Calculated properties

Task: estimate the r2SCAN+U+rVV10 result for MoVF8 (P21/c, No. 14) (remark: the magnetic order is undecided).
Answer: magnetization M 0.00 μ_B/atom

Q: What does DFT (r2SCAN) give for Ga3BeCu4Sc4Li3 (R3m, No. 160)?
A: The magnetization M is 0.00 μ_B/atom.

Q: What does DFT (r2SCAN) give for Cu2RuO3 (C2/m)?
A: The magnetization M is 0.33 μ_B/atom.

Task: estimate the DFT (r2SCAN) result for Y3O5 (P63/mcm, No. 193).
Answer: magnetization M 0.00 μ_B/atom

Q: What does DFT (r2SCAN) give for Nb2TaTiC4 (R-3m, No. 166)?
A: The magnetization M is 0.00 μ_B/atom.

Task: estimate the r2SCAN+U result for MnNiF4 (I41md, No. 109).
Answer: magnetization M 0.00 μ_B/atom

Task: estimate the DFT (r2SCAN) result for L12 Ni3Fe.
Answer: magnetization M 1.33 μ_B/atom
In the lab, it shows a saturation moment per atom of 1.2 μB (Cu3Au type, ordered, approximate).

Q: What does DFT (r2SCAN) give for Al2Ru3MnMo2 (Pn-3m, No. 224)?
A: The magnetization M is 0.00 μ_B/atom.

Task: estimate the r2SCAN+rVV10 result for Sc3BiTe6 (Pm, No. 6).
Answer: magnetization M 0.00 μ_B/atom

Q: What does DFT (r2SCAN) give for SnGe3O8 (Immm, No. 71)?
A: The magnetization M is 0.00 μ_B/atom.

Q: What does r2SCAN+rVV10 give for GeSbSe4 (Pm, No. 6)?
A: The magnetization M is 0.00 μ_B/atom.

Task: estimate the r2SCAN+U result for Bi6Fe4O15 (P1).
Answer: magnetization M 0.00 μ_B/atom